Simulation summary

V_O filled by one H in amorphous InGaZnO<sub>4</sub> (cooling rate = 3 K/ps), q = +1, H–Zn = 1.75 Å, H–In = 1.92 Å, nearest O at 2.75 Å from H / DFT-r2SCAN (remark: a learned potential made the glass; this method's wavenumbers just missed their lab check) / maximum harmonic vibrational wavenumber of H 1403 cm^-1 / Bader atomic charge of H -0.46 e